[r2SCAN on r2SCAN+rVV10 geometries] gaseous (cyclopentadienyl)tris(dimethylamido)zirconium (ZrCp(NMe2)3), C atom (bonded to 3 H and N; one of 6 alike), free molecule: Bader atomic charge q(C) in the electronic ground state = 0.41 e, QTAIM charge of C in the presence of the core hole, including the hole's charge = -0.74 e, difference between the highest and lowest initial-state C 1s shifts of like atoms = 0.30 eV
[optB88-vdW//r2SCAN+rVV10] methylated a-SiO2 slab modeling SiOCH, bearing 2.8 Si-CH3 groups and 1.4 OH groups per nm², reaction O-H* + BuCCH → O-(BuCCH·H)* (BuCCH = 1-hexyne), in-plane cell area 1.45 nm² (remark: not checked against measurements; one patch of a glass that a learned potential made; the slab may have a lower form): reaction energy with the products still adsorbed, referenced to the separated reactants = -1.94 eV